According to r²SCAN, an O atom (bonded to 2 In and 2 Zn; 3.87 Å from the defect) at interstitial H (charge -1; as a hydroxyl; nearest metals Zn at 2.5 Å, Zn at 2.6 Å, Ga at 2.6 Å, Zn at 2.7 Å and Zn at 3.0 Å) in amorphous In-Ga-Zn oxide (In:Ga:Zn = 5:1:6) (remark: not checked against measurements; a learned potential made the glass; it may ionize in a larger cell; metals trap two of the electrons, and in HSE06 such forms are almost never as stable as charge +1; includes a lasting rearrangement of the glass; without the cell's charged background, about 0.2 eV higher per unit of positive charge; with the core hole its sign may differ) has an initial-state contribution to the O 1s binding energy shift from the average over O atoms in the defect-free film of -0.06 eV and an initial-state ΔBE(O 1s) vs. the same atom without the defect of -0.05 eV. At the HSE06 on r2SCAN geometries level, an O atom (bonded to 3 Ga at 1.84 to 1.91 Å) in amorphous InGaZnO_x (In/Ga/Zn molar ratio 1/4/1) (pristine, quenched model 5) (remark: such values missed their lab check; a learned potential made the glass) shows an electric quadrupole coupling constant C_Q of the O-17 nucleus of 6.30 MHz. According to ωB97M-V/SMD//B3LYP-D4, the aqueous cleavage of the Si-H bond of Si(SiH3)2F-H (a cluster model of silicon) by acid hydrolysis with H3O⁺ (3 further explicit waters, etchant at 1 mol/L, associative path) (remark: this method missed its lab check; probably too high, as the hydronium must stay beside the bond) has an effective activation Gibbs energy at 25 °C (maximum rise above the lowest preceding minimum, reactants included) of 109.1 kJ mol⁻¹, a common logarithm of the transition-state theory (TST) rate per bond per second in 1 molar etchant at 25 °C of -6.3 and a log10 k<sub>Eyring</sub> (second order, per bond, k in L mol⁻¹ s⁻¹, dilute limit, 25 °C) of -6.3. At the PBEsol ΔSCF on r2SCAN geometries level, Cd replacing Hf (Cd<sub>Hf</sub>) in baddeleyite-type hafnium oxide (charge 0, atom: O with 1 O at 1.49 Å and 2 Hf at 2.11 to 2.28 Å, 3.0 Å from the defect) (remark: such values missed their lab check; less sure, as charge may have moved towards the hole) shows an O 1s BE shift referenced to the same crystallographic site in the pristine host of 2.49 eV and an O 1s core-level binding energy shift relative to the average over O sites in the perfect crystal of 2.25 eV. At the PBEsol on HSE06 geometries level, Sc replacing Zr (Sc<sub>Zr</sub>) in monoclinic zirconia (P2<sub>1</sub>/c, no. 14) (charge +1, spin 1, about C1 symmetry, nucleus: O with 3 Zr at 2.06 to 2.14 Å, 2.73 Å from the atom with the most spin) (remark: a lower, rearranged state exists) shows an a<sub>iso</sub>(¹⁷O) of -1.66 MHz, a ¹⁷O dipolar hyperfine coupling T (A∥ = a<sub>iso</sub> + 2T) of -4.95 MHz, a ¹⁷O quadrupole coupling constant of 0.93 MHz and a local spin population from Voronoi analysis of 0.064 electrons. According to B3LYP-D4/C-PCM, the third saddle point along the reaction coordinate for Ge–Si cleavage by OH⁻ in water (SiGe modeled as a Ge(SiH<sub>3</sub>)(OH)<sub>2</sub>-SiH<sub>3</sub> cluster) (4 further explicit waters, etchant at 1 mol/L, associative path; at this point: H transfer) has a r(Ge–Si_leaving) of 4.111 Å and an imaginary frequency magnitude of 1116 1/cm. At the PBEsol on rescaled r2SCAN geometries level, an extra F atom in amorphous Ru80P20 (in one cell, at the most stable site, with nearby atoms Ru 2.13, Ru 2.17, Ru 2.20, Ru 2.48, Ru 2.71 Å away, without zero-point energy) (remark: not checked against measurements; a learned potential made the glass) shows an energy change per atom on dissolving from F<sub>2</sub> gas into the most stable site of -0.27 eV. According to r2SCAN molecular dynamics, one impact of a neutral 25 eV He atom on Cl-terminated Si(100)-(2×1) (one Cl per dimer atom) (θ = 0°, impact point 0.1 Å from the uppermost Si atom, impact parameter 0.75 Å to an Cl at +1.9 Å and 0.10 Å to an Si at 0 Å relative to the top, T<sub>s</sub> = 0 K, depth positive below the highest host atom, negative above) (remark: one trajectory, not a mean) has a ΔE<sub>pot</sub> at 13.4 fs of 4.98 eV, a ΔE<sub>pot</sub> at 15.9 fs of 11.81 eV, a ΔE<sub>pot</sub> at 26.3 fs of 9.25 eV, a ΔE<sub>pot</sub> at 29.4 fs of 17.25 eV, a ΔE<sub>pot</sub> at 38.7 fs of 6.51 eV and a ΔE<sub>pot</sub> at 49.1 fs of 9.27 eV. According to optB88-vdW//rev-vdW-DF2, H adatom on Ru(0001) at an hfac precoverage of 1.9×10¹⁴ cm⁻² (1.59 nm² cell, hfac: hexafluoroacetylacetonate) (remark: the same calculation in rev-vdW-DF2 missed its lab check on clean surfaces) has a formation energy relative to H<sub>2</sub>(g) of -0.60 eV. At the PBEsol ΔSCF on r2SCAN+rVV10 geometries level, an I atom (bonded to Si of the surface) of reacted TiI4 (split into I2Ti (on Ni and Si), I (on Si) and I (on Ni)) on NiSi(010) (clean surface, Pnma indexing, b = shortest axis) (adsorbed at an areal density of 0.89/nm²) (remark: its lab check passed, but had no case like this; the thin slab distorts; the surface is metastable, as it has a lower form; other products may be lower) shows a binding energy of the I 3d5/2 photoemission line (zero at the Fermi level, calibrated using one measured line) of 619.29 eV. At the r²SCAN level, P replacing Si (P<sub>Si</sub>) in zircon (ZrSiO<sub>4</sub>) (charge state -1) (remark: such values missed their lab check, which had only other elements) shows a Zr 3d XPS binding energy shift from the pristine host (initial-state approximation, one atom 2.9 Å away from the defect center) of -0.18 eV, a Zr 3d XPS binding energy shift from the pristine host (initial-state approximation, one atom 3.2 Å away from the defect center) of -0.74 eV, a Zr 3d XPS binding energy shift from the pristine host (initial-state approximation, one atom 3.4 Å away from the defect center) of -0.21 eV, a Zr 3d XPS binding energy shift from the pristine host (initial-state approximation, one atom 4.1 Å away from the defect center) of -0.99 eV and a Zr 3d XPS binding energy shift from the pristine host (initial-state approximation, one atom 5.1 Å away from the defect center) of -0.49 eV. According to HSE, an unsaturated bond on a Ge atom bonded to three other Ge atoms, close to the interface of HfO<sub>2</sub> on Ge(001) (0.7 Å into the Ge from interface 2, the lower (001) face of Ge against HfO2, total charge 0, reaction: Ge• + HCl → Ge-Cl + H) (remark: one path at one site in one model; an end point may not be fully relaxed; not checked against measurements) has a ΔE of reaction, isolated reactants to isolated products of 0.98 eV. At the HSE06 on r2SCAN geometries level, an O atom (bonded to 2 In and 2 Zn at 1.97 to 2.31 Å) in amorphous InGaZnO_x (In/Ga/Zn molar ratio 4/1/1) (pristine, quenched model 5) (remark: such values missed their lab check; a learned potential made the glass) shows an electric quadrupole coupling constant C_Q of the O-17 nucleus of -3.01 MHz. At the rev-vdW-DF2 level, a bilayer of WSiGeN4 (N-Si-N-W-N-Ge-N from the bottom) on WSi2N4 in AbBcBbA BaAcAaB stacking (sites labeled bottom to top, uppercase for anions and lowercase for cations, strained to the same lattice parameter) (remark: not checked against measurements) shows a VBM energy with the top-side vacuum level set to zero of -5.775 eV and an E<sub>CBM</sub> − E<sub>vac</sub> (top side) of -3.954 eV. At the G0W0@ωB97X-D3(BJ)//ωB97X-D3(BJ) level, gaseous Zr(NCO)4 (name: tetrakis(isocyanato)zirconium) (remark: not checked against measurements) shows an E<sub>B</sub> of occupied level 1 (numbered from the HOMO, degenerate levels grouped) of 11.3 eV, an E<sub>B</sub> of occupied level 2 (numbered from the HOMO, degenerate levels grouped) of 11.8 eV, an E<sub>B</sub> of occupied level 3 (numbered from the HOMO, degenerate levels grouped) of 12.3 eV, an E<sub>B</sub> of occupied level 4 (numbered from the HOMO, degenerate levels grouped) of 16.2 eV, an E<sub>B</sub> of occupied level 5 (numbered from the HOMO, degenerate levels grouped) of 16.6 eV and an E<sub>B</sub> of occupied level 6 (numbered from the HOMO, degenerate levels grouped) of 16.9 eV. According to r²SCAN, the Mg–Si complex (Mg<sub>Ga</sub>–Si<sub>Ga</sub>) in α-gallium nitride (charge 0, C1 symmetry, local vibrational mode: the 5th highest of 9, mostly of atoms other than the defect's Si, in a phonon gap) (remark: its lab check passed, but had no case like this) has a vibrational frequency in the harmonic approximation of 524 1/cm. At the r2SCAN on r2SCAN+rVV10 geometries level, a Si atom (in C3H9ClSbSeSi; bonded to 3 C and Se) of the adsorbed product of the step O-SbCl2* + Se(SiMe3)2 → O-SbCl(Se(SiMe3))* + SiMe3Cl (earlier: SbCl3 binds at O-H and loses Cl as HCl) on hydroxylated α-cristobalite SiO<sub>2</sub>(101) (single silanols, 4.9 OH/nm²) (adsorbed at an areal density of 0.61/nm²) (remark: the product may have lower forms; less sure, as electrons probably drifted into a level that the hole pulls down) shows a Si Bader charge (core-hole state, incl. hole charge) of 1.56 e and a Bader electron gain ΔN of the adsorbate in response to core ionization (overestimates the transferred charge) of 0.09. According to HSE06 ΔSCF on r2SCAN geometries, an O atom (neighbours Ga at 1.88 Å (which has 4 O), Zn at 1.97 Å (4 O), In at 2.05 Å (5 O); 2.72 Å from the defect) at an O vacancy (charge 0; the missing O was bonded to 1 In and 2 Ga; nearest metals Ga at 1.5 Å, In at 1.9 Å, Ga at 2.2 Å, Ga at 3.4 Å and Ga at 3.5 Å) in amorphous InGaZnO_x (In/Ga/Zn molar ratio 3/2/1) (remark: not checked against measurements; a learned potential made the glass) has an O 1s chemical shift in binding energy, referenced to the average of all O sites in the defect-free film of 0.04 eV. At the HISS level, H at an interstitial site in amorphous In-Ga oxide (In:Ga = 1:2 at. ratio) (E<sub>F</sub> at the CBM, referenced to ½H<sub>2</sub>) (remark: a learned potential made the glass; the activation energy is too high, to judge by measurements) shows a standard deviation across samples of the minimum formation energy plus long-range diffusion barrier, charge +1 of 0.09 eV. At the DLPNO-CCSD(T)/CBS//B3LYP-D4 plus ωB97M-V/SMD solvation level, Si(CH<sub>3</sub>)F<sub>2</sub>–OSiH<sub>3</sub> + HF<sub>2</sub>⁻(aq) (Si–O cleavage, low-k SiCOH cluster model) (1 M etchant, 3 more waters treated explicitly, associative channel) (remark: this method missed its lab check; the change with temperature is unreliable; the vibrations don't confirm a saddle) shows a common logarithm of the transition-state theory (TST) rate per bond per second in 1 molar etchant at 80 °C of 3.5. According to HSE, an N dangling bond (backed by two Al and one Ga) with Se in place of the N near the interface of Si3N4 on the polar faces of Al0.25Ga0.75N (1.0 Å into the Al0.25Ga0.75N from interface 2, the N face, (000-1), of Al0.25Ga0.75N against Si3N4) (remark: one site in one model; shallow levels aren't counted; the carrier is trapped on other atoms nearby; its depth differs with its charge) has a most stable defect charge state with the Fermi energy at the valence-band maximum of Al<sub>0.25</sub>Ga<sub>0.75</sub>N of 2 e and a stable charge state for the Fermi level at the Al<sub>0.25</sub>Ga<sub>0.75</sub>N conduction band minimum of 0.00 e. According to r2SCAN-D4/SMD//B3LYP-D4, H<sub>3</sub>O⁺-mediated hydrolytic cleavage of the Si–Si bond in the silicon model cluster SiH(SiH<sub>3</sub>)F-SiH<sub>3</sub> in aqueous acid (1 M etchant, 3 more waters treated explicitly, associative channel) (remark: this method missed its lab check; no saddle was found, so a constrained structure stands in for it; probably too high, as the hydronium must stay beside the bond) has a Gibbs energy of activation Δ‡G for TS1 measured from the isolated reactants (formation of the Si-O bond, 25 °C) of 74.0 kJ mol⁻¹. At the BEEF-vdW on rev-vdW-DF2 geometries level, an ordered monolayer of the carboxylic acid C3H6O2 (R-COOH → RCOO* + H*, R = ethyl, H* on a surface anion) on clean rutile TiO<sub>2</sub>(110) slab (2.61 molecules/nm², 1 per cell) (remark: not checked against measurements; sensitive to the slab's thickness) shows a per-molecule reaction energy ΔE<sub>r</sub> (from the uncoated surface and gaseous reactant, ΔE<sub>r</sub> < 0 favorable) of -1.35 eV. At the transition-state theory on rev-vdW-DF2//r2SCAN+rVV10 level, the reaction GaCl2* → GaCl* + Cl* (decomposition of an adsorbed fragment; the group's Cl moves to a surface Al atom that is three or more bonds from its site, and its Ga atom bonds to a surface N atom that is two bonds from its site) at two bonded surface atoms (Al-H and N-GaCl2) on otherwise pristine AlN(10-10) surface (1.23 nm² supercell) (remark: r2SCAN+rVV10 missed its lab check on barriers; the surface rearranged as it relaxed) shows a common logarithm of the rate constant in s⁻¹ for passing over the barrier from the start of the reaction path at 1100 °C of 12.1, a common logarithm of the rate constant in s⁻¹ for passing over the barrier from the start of the reaction path at 1350 °C of 12.2 and a common logarithm of the rate constant in s⁻¹ for passing over the barrier from the start of the reaction path at 1600 °C of 12.2.